DFT results

We ran r²SCAN on a Zn atom (bonded to 4 O; 3.15 Å from the defect) at interstitial H (charge +1; as a hydroxyl; nearest metals Zn at 2.4 Å, Zn at 2.4 Å, Zn at 2.5 Å, In at 2.8 Å and Ga at 2.8 Å) in In-Ga-Zn oxide (amorphous, 1:3:6 metal atomic ratio) (remark: such values missed their lab check; a learned potential made the glass; includes a lasting rearrangement of the glass) and found that its ⁶⁷Zn quadrupolar coupling constant C_Q is 8.6 MHz and its quadrupolar asymmetry parameter ηQ is 0.50.

We ran LAK on r2SCAN geometries on a Zn atom (bonded to 4 O; 3.47 Å from the defect) at an O vacancy holding two H (charge 0; as two H on metals; the missing O was bonded to 1 Ga and 3 Zn; nearest metals Ga at 1.6 Å, Zn at 2.1 Å, Zn at 2.2 Å, Zn at 3.0 Å and Zn at 3.5 Å) in amorphous GaZnO_x (Ga/Zn = 1/5) (remark: such values missed their lab check; a learned potential made the glass; includes a lasting rearrangement of the glass; the sign means little, as η is near 1) and found that its ⁶⁷Zn quadrupolar coupling constant C_Q is 9.5 MHz.